DFT results

crystal, system, functional, remark, ¹¹⁵In quadrupolar coupling constant C_Q [MHz], EFG asymmetry parameter η
amorphous InGaZnO4, "In atom (bonded to 6 O; 3.73 Å from the defect) at an O vacancy (charge +2; the missing O was bonded to 1 Ga and 2 Zn; nearest metals Zn at 2.0 Å, Zn at 2.0 Å, Ga at 2.6 Å, Ga at 2.9 Å and In at 3.7 Å)", r²SCAN, "such values missed their lab check, which had only other elements; a learned potential made the glass; includes a lasting rearrangement of the glass", -305, 0.66